{"compound": "Zn2CdYP3", "space_group": "Cmc21", "method": "r²SCAN+rVV10", "density [g cm⁻³]": 4.96, "E_coh [eV atom⁻¹]": 3.52}
{"compound": "Sn2K2O3", "space_group": "C2/m", "method": "a photodiode's simulation (drift-diffusion, with HSE06's gap and AMSET on r²SCAN's bands)", "bandwidth (BW) as a photodiode [GHz]": 22.62, "bandwidth-efficiency product [GHz]": 20.69, "saturation current density J_sat [A/cm²]": 4011.7, "quantum efficiency η at λ = 580 nm [%]": 91}
{"compound": "In2Cu3LuO6", "space_group": "C2/m", "method": "r²SCAN+U", "magnetic moment [μB/atom]": 0.00}
{"compound": "wurtzite BeO", "space_group": "P63mc", "method": "DFT (r2SCAN)", "calculated Eg^dir [eV]": 8.55, "experimental value": "band gap 10.5 eV (300 K, average over anisotropy)"}
{"compound": "Ga4Si2As2TeSe3", "space_group": "P3m1", "method": "hybrid DFT (HSE06)", "calculated Eg^dir [eV]": 1.49}
{"compound": "Co2Fe3", "space_group": "I4/mmm", "method": "DFT (r2SCAN)", "shear modulus [GPa]": 107, "Young modulus [GPa]": 272}
{"compound": "calcite-type TiBO3", "space_group": "R-3c", "method": "r²SCAN, quasi-harmonic to first order", "direction-averaged linear expansion coefficient αL(300 K) computed with the r2SCAN functional [ppm/K]": 5.6, "mean linear CTE (300–1000 K, r2SCAN) [ppm/K]": 7.1, "average Grüneisen parameter at room temperature (r2SCAN)": 1.11, "αV BT (300 K, r²SCAN) [MPa/K]": 3.05}
{"compound": "Zn4HgRb16P8", "space_group": "R-3m", "system": "temperature: 300", "method": "Boltzmann equation in r²SCAN", "Tr(κL)/3 (r2SCAN, T = 300 K) [W/m-K]": 0.36, "smallest eigenvalue of the κL tensor at room temperature (r2SCAN-BTE) [W/m-K]": 0.35, "ratio of maximum to minimum directional lattice thermal conductivity at room temperature from the Boltzmann transport equation with the r2SCAN functional": 1.05, "mean ratio of phonon line width to phonon frequency at room temperature (DFT-BTE, r2SCAN) [%]": 6.74, "relative coherence contribution to the lattice thermal conductivity at room temperature (BTE, r2SCAN) [%]": 49.73}
{"compound": "WTa2ZrTl2O11", "space_group": "P-1", "method": "hybrid DFT (HSE06)", "calculated band-gap energy [eV]": 2.62}
{"compound": "Mg20Ag3Lu6Li3S32", "space_group": "R32", "method": "hybrid DFT (HSE06)", "calculated band-gap energy [eV]": 3.25}
{"compound": "ZnBa2P2", "space_group": "Ibam", "system": "carriers: both", "method": "hybrid DFT (HSE06)", "me* (HSE06, lightest direction) [mₑ]": 0.29, "effective mass m* of electrons along the axis of largest mass from the HSE06 hybrid functional [mₑ]": 0.94, "electron density-of-states effective mass (HSE06) [mₑ]": 0.56, "assured conduction-band density of states effective mass at the HSE06 level [mₑ]": 0.56, "HSE06 Fermi surface complexity factor for electrons": 1.1, "assured Fermi surface complexity factor for electrons from HSE06": 1.1}
{"compound": "In7AlSb8", "space_group": "F-43m", "method": "r²SCAN+rVV10", "bulk modulus [GPa]": 47}
{"compound": "WAlO4", "space_group": "Pmn21", "method": "r²SCAN+U", "bulk modulus [GPa]": 137}
{"compound": "Nb3AlO6", "space_group": "P6322", "method": "r²SCANh", "optical dielectric constant": 8.61, "frequency of the lowest Γ-point optical mode [cm⁻¹]": 94, "highest Γ-point phonon frequency including LO–TO splitting [cm⁻¹]": 765}
{"compound": "TiO2", "space_group": "P-31m", "method": "hybrid DFT (HSE06)", "calculated Eg^dir [eV]": 3.50, "density [g cm⁻³]": 4.34, "formation energy with respect to competing phases [meV atom⁻¹]": 88, "experimental value": "TiO2 (anatase, I41/amd): smallest direct gap 3.5 eV; TiO2 (rutile, P42/mnm): density 4.25 g/cm³"}
{"compound": "Bi2PTe3I2Br", "space_group": "Cm", "system": "(001) facet", "method": "r²SCAN+rVV10", "surface energy σ [J/m2]": 0.14}